Simulation summary

Calculations on a pair made of N at the O position and a F interstitial (N(O)–F(i)) in baddeleyite (O2Zr) (charge -1, spin 1/2, on the O site with 3 Zr at a mean 2.09 Å, about C1 symmetry, nucleus: Zr with 6 O at 2.08 to 2.32 Å, 1 N at 2.12 Å and 1 F at 2.28 Å, 2.12 Å from the atom with the most spin) with DD-PBE0 on HSE06 geometries (remark: this charge is never the stable one) yield a spin density integrated over the atom's Voronoi cell of 0.007 electrons.